Simulation summary

ordered Mg0.25Cd0.75O [P-43m, #215] by r²SCAN + spin-orbit coupling => spin-orbit-induced spin splitting in the valence band 6 meV, valence-band spin-splitting coefficient α 0.11 eV Å, energy separation of the spin-split conduction bands 0.00 meV
AcMgOsO6 (actinium magnesium osmium oxide) [P312, #149] by r2SCAN meta-GGA => AFM ordering temperature (TN) 51 K, magnetic transition temperature from mean-field theory (MFT) 81 K, Curie-Weiss temperature θCW 67 K, bandwidth of spin-wave excitations 61 meV, spin-wave velocity along the fastest direction 5.5 km s⁻¹, lowest spin-wave speed c_min 2.9 km s⁻¹
C10H7BrN2O2 [P-1, #2] by r²SCAN+rVV10 => elastic constant C24 0.3 GPa, elastic constant C25 2.7 GPa, elastic constant C26 -1.3 GPa, elastic constant C34 -3.4 GPa, elastic constant C35 0.3 GPa, elastic constant C36 -2.4 GPa
Y2V4Zn3N3 (yttrium vanadium zinc nitride) [C2/c, #15] by r2SCAN meta-GGA => ΔEf -0.94 eV per atom
CsTl2LaF6 (cesium thallium lanthanum fluoride) [R3, #146] by HSE06 hybrid DFT => calculated energy gap 5.47 eV
CaRh4P3 (calcium rhodium phosphide) [P4/mmm, #123] by r2SCAN meta-GGA => plasma frequency 3.45 eV, square root of the mean-square Fermi velocity 4.32 ×10⁵ m/s, ρλ 20.9 ×10⁻¹⁶ Ω m², lowest free-carrier plasma energy 3.40 eV, largest principal plasma frequency 3.54 eV, ρλ product along the best axis 19.2 ×10⁻¹⁶ Ω m²
Li2ScReN4 (lithium scandium rhenium nitride) [I212121, #24] by HSE06 hybrid DFT => calculated Eg^dir 3.33 eV, calculated energy gap including spin-orbit interaction 3.12 eV, calculated smallest same-k valence-to-conduction gap with SOC 3.32 eV
Rb2VSe2S [C2/m] by r²SCAN + spin-orbit coupling => spin-orbit-induced spin splitting in the valence band 0.00 meV, valence-band spin-splitting coefficient α 0.00 eV Å, energy separation of the spin-split conduction bands 0.00 meV, spin-splitting parameter α of the conduction band 0.00 eV Å